DFT results

compound  space group  case  theory  remark  atomic volume [Å^3/atom]
monoclinic intermetallic CoCu₂  P2₁/m  -  SevenNet-l3i5 (machine-learned potential)  not the ground state  11.4
CSe2  P42/mnm  at 1.5 GPa  rVV10  -  25.9
hexagonal intermetallic RhAl₃  P6₃/mmc  -  DFT (LDA)  -  14.9
tetragonal intermetallic Ti₂TaCo  I4/mmm  -  DFT-PBEsol  -  14.8
monoclinic intermetallic Co₇Ni₃  C2/m  -  MACE-MPA-0 (machine-learned potential)  -  10.9
trigonal vanadium tungsten selenide (VW₂Se₆)  P-31m  -  r2SCAN+rVV10  -  20.6
cubic barium aluminum bromide (BaAlBr₆)  Fm-3m  -  AM05  -  44.1
triclinic hafnium vanadium carbide (Hf₂V₇C₆)  P1  -  DFT (r2SCAN)  -  11.1
tetragonal intermetallic Mn₃NbFe₂  P4/mmm  -  DFT (r2SCAN)  -  13.9
cubic copper silicide (Cu₃Si)  Fm-3m  -  r2SCAN+rVV10  -  11.6
half-Heusler ErNiBi  F-43m  -  hybrid DFT (HSE06)  -  21.9
tetragonal intermetallic LaAu₄In₃  P4/mmm  -  hybrid DFT (HSE06)  -  23.7